formula  space group  theory  result  experiment
Al4PdEu  #63  r²SCAN  formation energy -0.57 eV/atom  -
Ir3Os3SrAs4  #187  GGA-PBE  formation energy -0.11 eV/atom  -
C3O3N3Cl3  Pbcn  r2SCAN+D4  net magnetic moment 0.00 μB/atom  -
Ni2GdLa  #38  r²SCAN  largest atomic moment 7.12 μB; magnetisation 1.01 T; size of the spin polarisation at Fermi level 5 %; lead of parallel spins over the best other order 3 meV per magnetic atom  -
TlK2Sb  #194  r²SCAN  volume 38.5 Å³/atom  -
ditantalum silicide  #140  GGA-PBE  density 13.29 g/cm³; cohesive energy 7.50 eV/atom; states at Fermi level 0.52 per eV per atom  density 13.5 g/cm³ (C16, calculated from lattice constants)
YCsSiS4  #19  DD-RSH-CAM with spin-orbit coupling  calculated excess of the least direct gap over the band gap by DD-RSH-CAM 0.03 eV  -
OsRb2O4  #38  r²SCAN  formation energy -1.55 eV/atom  -